Computed values

In the lab, MgS (Fm-3m) shows a formation enthalpy of -346 kJ/mol (298.15 K). When rock-salt MgS (Fm-3m) is calculated with BEEF-vdW, with its ensemble's spread, the heat of formation is -1.48 eV atom⁻¹.